First-principles data

Calculations on vacant N site near the boundary between Si3N4 and GaN(1-100) (interface 2, 4.4 Å into GaN, 4×Ga coordination) with HSE06 hybrid DFT (remark: one site in one model; shallow levels aren't counted) yield a stable charge state at the VBM of GaN of 1 e and an equilibrium charge state with EF at the conduction band edge of GaN of -1 e.
With PBEsol on rescaled r2SCAN geometries, we obtain for an additional N atom in a-Ru37Ta37N26 (in one cell, at the most stable site, with nearby atoms Ru 2.00, Ta 2.04, Ta 2.05, Ta 2.06 Å away, without zero-point energy) (remark: not checked against measurements; a learned potential made the glass) an E_sol (most stable site, per atom, vs. N2 gas) of -1.43 eV.